DFT results

Ca6Pd5Cu [Immm] / r2SCAN / ratio of absorption cross-section to particle volume for a small sphere suspended in water at wavelengths of 400 to 700 nm: 38 μm²/μm³ / ratio of absorption cross-section to particle volume for a small sphere suspended in water at wavelengths of 700 to 1350 nm: 3.1 μm²/μm³
Ta2CuSi [Amm2] / r2SCAN / ratio of absorption cross-section to particle volume for a small sphere suspended in water at wavelengths of 400 to 700 nm: 13 μm²/μm³ / ratio of absorption cross-section to particle volume for a small sphere suspended in water at wavelengths of 700 to 1350 nm: 4.6 μm²/μm³
Ni₂ZrSc₂ [P4/mbm, tetragonal] / r2SCAN / ratio of absorption cross-section to particle volume for a small sphere suspended in water at wavelengths of 400 to 700 nm: 14 μm²/μm³ / ratio of absorption cross-section to particle volume for a small sphere suspended in water at wavelengths of 700 to 1350 nm: 5.3 μm²/μm³
Ga₃Au₂RhMg₃ [P-62m, hexagonal] / r2SCAN / ratio of absorption cross-section to particle volume for a small sphere suspended in water at wavelengths of 400 to 700 nm: 18 μm²/μm³ / ratio of absorption cross-section to particle volume for a small sphere suspended in water at wavelengths of 700 to 1350 nm: 3.5 μm²/μm³
Ga₈IrY₂ [P4/mmm, tetragonal] / r2SCAN / ratio of absorption cross-section to particle volume for a small sphere suspended in water at wavelengths of 400 to 700 nm: 13 μm²/μm³ / ratio of absorption cross-section to particle volume for a small sphere suspended in water at wavelengths of 700 to 1350 nm: 4.1 μm²/μm³
Sr2AgBi [P4/mmm] / r²SCAN+rVV10 / ratio of absorption cross-section to particle volume for a small sphere suspended in water at wavelengths of 400 to 700 nm: 23 μm²/μm³ / ratio of absorption cross-section to particle volume for a small sphere suspended in water at wavelengths of 700 to 1350 nm: 9.0 μm²/μm³
Sn₂Rh₂Sr [P4/nmm, tetragonal] / r2SCAN / ratio of absorption cross-section to particle volume for a small sphere suspended in water at wavelengths of 400 to 700 nm: 29 μm²/μm³ / ratio of absorption cross-section to particle volume for a small sphere suspended in water at wavelengths of 700 to 1350 nm: 5.4 μm²/μm³
Pt₄PdTi [Cmmm, orthorhombic] / r2SCAN / ratio of absorption cross-section to particle volume for a small sphere suspended in water at wavelengths of 400 to 700 nm: 8.9 μm²/μm³ / ratio of absorption cross-section to particle volume for a small sphere suspended in water at wavelengths of 700 to 1350 nm: 3.5 μm²/μm³
SnInTa₄C₂ [P-6m2, hexagonal] / r2SCAN / ratio of absorption cross-section to particle volume for a small sphere suspended in water at wavelengths of 400 to 700 nm: 15 μm²/μm³ / ratio of absorption cross-section to particle volume for a small sphere suspended in water at wavelengths of 700 to 1350 nm: 4.9 μm²/μm³
AlInCu₂Ni₂Zr₂ [P-4m2, tetragonal] / r2SCAN / ratio of absorption cross-section to particle volume for a small sphere suspended in water at wavelengths of 400 to 700 nm: 13 μm²/μm³ / ratio of absorption cross-section to particle volume for a small sphere suspended in water at wavelengths of 700 to 1350 nm: 5.9 μm²/μm³
ordered Zr₀.₅Ti₀.₅Ir [Cmcm, orthorhombic] / r2SCAN / ratio of absorption cross-section to particle volume for a small sphere suspended in water at wavelengths of 400 to 700 nm: 8.8 μm²/μm³ / ratio of absorption cross-section to particle volume for a small sphere suspended in water at wavelengths of 700 to 1350 nm: 3.5 μm²/μm³
Cu₃La [Pnma, orthorhombic] / r2SCAN / ratio of absorption cross-section to particle volume for a small sphere suspended in water at wavelengths of 400 to 700 nm: 18 μm²/μm³ / ratio of absorption cross-section to particle volume for a small sphere suspended in water at wavelengths of 700 to 1350 nm: 4.5 μm²/μm³
Mo₄Ta₃Ti₂ [P-3m1, trigonal] / r2SCAN / ratio of absorption cross-section to particle volume for a small sphere suspended in water at wavelengths of 400 to 700 nm: 12 μm²/μm³ / ratio of absorption cross-section to particle volume for a small sphere suspended in water at wavelengths of 700 to 1350 nm: 4.6 μm²/μm³
LaZnSn [P-6m2] / r2SCAN / ratio of absorption cross-section to particle volume for a small sphere suspended in water at wavelengths of 400 to 700 nm: 13 μm²/μm³ / ratio of absorption cross-section to particle volume for a small sphere suspended in water at wavelengths of 700 to 1350 nm: 4.4 μm²/μm³
ordered Hf₀.₅Ti₀.₅Ni [R-3m, rhombohedral] / r2SCAN / ratio of absorption cross-section to particle volume for a small sphere suspended in water at wavelengths of 400 to 700 nm: 15 μm²/μm³ / ratio of absorption cross-section to particle volume for a small sphere suspended in water at wavelengths of 700 to 1350 nm: 5.4 μm²/μm³
C14 Laves phase KAu2 [P63/mmc] / r2SCAN / ratio of absorption cross-section to particle volume for a small sphere suspended in water at wavelengths of 400 to 700 nm: 23 μm²/μm³ / ratio of absorption cross-section to particle volume for a small sphere suspended in water at wavelengths of 700 to 1350 nm: 12 μm²/μm³
PtMo₃B₃ [Cmcm, orthorhombic] / r2SCAN / ratio of absorption cross-section to particle volume for a small sphere suspended in water at wavelengths of 400 to 700 nm: 12 μm²/μm³ / ratio of absorption cross-section to particle volume for a small sphere suspended in water at wavelengths of 700 to 1350 nm: 3.3 μm²/μm³
CaSi₃ [I4/mmm, tetragonal] / r2SCAN / ratio of absorption cross-section to particle volume for a small sphere suspended in water at wavelengths of 400 to 700 nm: 12 μm²/μm³ / ratio of absorption cross-section to particle volume for a small sphere suspended in water at wavelengths of 700 to 1350 nm: 3.9 μm²/μm³
Ga₃Rh₂La₃ [C2/m, monoclinic] / r2SCAN / ratio of absorption cross-section to particle volume for a small sphere suspended in water at wavelengths of 400 to 700 nm: 17 μm²/μm³ / ratio of absorption cross-section to particle volume for a small sphere suspended in water at wavelengths of 700 to 1350 nm: 5.0 μm²/μm³
PdCu₂K₃Br₉ [P-3m1, trigonal] / r²SCAN+U+rVV10 / ratio of absorption cross-section to particle volume for a small sphere suspended in water at wavelengths of 400 to 700 nm: 30 μm²/μm³ / ratio of absorption cross-section to particle volume for a small sphere suspended in water at wavelengths of 700 to 1350 nm: 19 μm²/μm³
Ir2ZnIn2 [C2/c] / r2SCAN / ratio of absorption cross-section to particle volume for a small sphere suspended in water at wavelengths of 400 to 700 nm: 16 μm²/μm³ / ratio of absorption cross-section to particle volume for a small sphere suspended in water at wavelengths of 700 to 1350 nm: 5.4 μm²/μm³
GaRuZrSc [P4mm, tetragonal] / r2SCAN / ratio of absorption cross-section to particle volume for a small sphere suspended in water at wavelengths of 400 to 700 nm: 11 μm²/μm³ / ratio of absorption cross-section to particle volume for a small sphere suspended in water at wavelengths of 700 to 1350 nm: 2.8 μm²/μm³
Rh₂Ac₂I [P-6m2, hexagonal] / r²SCAN+rVV10 / ratio of absorption cross-section to particle volume for a small sphere suspended in water at wavelengths of 400 to 700 nm: 15 μm²/μm³ / ratio of absorption cross-section to particle volume for a small sphere suspended in water at wavelengths of 700 to 1350 nm: 3.6 μm²/μm³
Al₄NiY [Pmma, orthorhombic] / r2SCAN / ratio of absorption cross-section to particle volume for a small sphere suspended in water at wavelengths of 400 to 700 nm: 11 μm²/μm³ / ratio of absorption cross-section to particle volume for a small sphere suspended in water at wavelengths of 700 to 1350 nm: 3.3 μm²/μm³